Simulation summary

1. Hf₂N₃Ti₂ (R3m): DFT-PBEsol density of electronic states g(E) within roughly 0.2 eV on either side of the Fermi level 0.617 states/eV per atom, spin polarization ratio near the Fermi energy -5.78 %, maximum local spin moment 0.134 μB
2. SnMgS2 (P4mm): rev-vdW-DF2 harmonic mean of the directional hole effective masses 0.734 mₑ
3. Hf3ZrN4 (Cmmm), at 6 GPa: DFT-PBE atomic volume 11.5 Å^3/atom
4. SSe₅Sn₃, atomically thin sheet, +2% in-plane biaxial strain: DFT-PBE (remark: doubtful) VBM depth below vacuum 6.34 eV
5. ordered ZnSe₀.₄Te₀.₆ (Cm): DFT-PBE formation enthalpy -0.55 eV/atom
6. Cs2Pb2Cl3Br3 (P-4m2): DFT-PBE formation enthalpy -1.47 eV/atom
7. FeKSe₂ (C2/c), biaxially strained by -0.75% in the (001) plane: DFT-PBEsol a 7.063 Å, cell length b 11.43 Å, c-axis length 5.434 Å, calculated density 4.149 g/cc, ⟨dNN⟩ 2.564 Å, minimum first-shell distance around Se 2.308 Å
8. Ba₃C (P6₃/mcm): PET-OMat-S (machine-learned potential) atomic volume 47.6 Å^3/atom
9. KO₆ScTi₂ (P4/mmm): DFT-PBEsol lowest zone-center optical phonon frequency (negative if imaginary) -282.6 1/cm, ε∞ (isotropic average) 7.358
10. ordered HfS₁.₅Se₀.₅ (Imm2): DFT-r2SCAN electron effective mass 0.29 mₑ
11. LaNaO₆Sn₂ (Fm3̄m), at a pressure of 10 GPa: DFT-PBE atomic volume 12.8 Å^3/atom
12. CaSn (Cmcm): PET-OMat-S (machine-learned potential) atomic volume 30.8 Å^3/atom